Within BEEF-vdW, TlSe-type InGaSe2 (I4/mcm) (+2.4% uniaxial strain along [110], other dimensions held) is found to have a strain energy of 1.541 meV/atom and a uniaxial stress σ (positive in tension) of 0.806 GPa.
TiCu₂MgTe₄ (Fmm2) was studied in N12, where its calculated E_gap equals 0.6 eV.
Within r2SCAN+SOC, Au5Zn4Al (P4/mmm) (on the lattice of Pd5Zn4Al) is found to have a DOS near E_F (about ±0.2 eV) of 0.214 states/eV per atom.
Within r2SCAN meta-GGA, PbNb₅ (Cmmm) is found to have a distance from lead to the furthest atom in its first coordination sphere of 3.498 angstrom.
Within r2SCAN meta-GGA, BiK₃As₆Se₁₂ (P3̄) (-1% uniaxial strain along [1-100]) is found to have an effective mass of electrons of 0.36 m0.
Within GLLB-SC, AlGa₂In₃P₆ (Pm) (at 3 GPa) is found to have an effective mass of electrons of 0.23 m0.
Within LAK, CdPb3S3Se (R3m) (remark: doubtful: it includes the strain energy of another functional's geometry) is found to have an enthalpy of formation of -0.7 eV per atom.
Hg5SnSe5Te (Pmm2) was studied in PET-OMAD-S (machine-learned potential) (remark: without LO-TO splitting), where its highest-frequency Γ mode without LO–TO splitting equals 165 cm^-1.
K2NaLaF6 (I4/m) was studied in DFT (PBEsol) (remark: doubtful), where its direction-averaged hole mass m_h (harmonic mean) equals 3.905 m0.
CoPt2Pd2 (I4/mmm) was studied in optPBE-vdW, where its calculated E_gap equals 0.0 eV.
Sr2SnPtO6 (Fm-3m) was studied in DFT (PBEsol), where its volume per atom equals 13 Å3/atom.
Within N12, Hf₂Sc₃N₄ (R3̄m) is found to have a volume per atom of 12 Å3/atom.